Calculated properties

compound; case; functional; remark; result
Nb(CO) adsorbed on Si-terminated NbSi2(10-12); -; rev-vdW-DF2; the surface itself rearranges; "net Bader charge on the adsorbate -0.75 e; work function change on adsorption (one adsorbate per 1.53 nm²) -0.05 eV; highest harmonic wavenumber of the adsorbate 1037 cm-1"
GeEt4 adsorbed on α-cristobalite SiO2(101) with 4.9 single silanols per nm²; molecular adsorbate, areal density 0.61 nm⁻²; r²SCAN+rVV10; -; "net Bader charge on the adsorbate 0.02 e; vacuum level shift on adsorption -0.21 eV"
AlMe3 adsorbed on amorphous Si3N4 with 4.3 F and 4.3 NH per nm²; molecular adsorbate, areal density 0.86 nm⁻²; r²SCAN+rVV10; "one small patch, and a learned potential made the glass; the surface is metastable, as it has a lower form"; "net Bader charge on the adsorbate 0.02 e; vacuum level shift on adsorption 0.94 eV"
Cp adsorbed on Ni/Si-terminated NiSi(111) precovered with 13.0 Si per nm²; cell cross-section 1.16 nm^2; rev-vdW-DF2; -; "net Bader charge on the adsorbate -1.73 e; work function change on adsorption -0.34 eV; highest harmonic wavenumber of the adsorbate 3106 cm-1"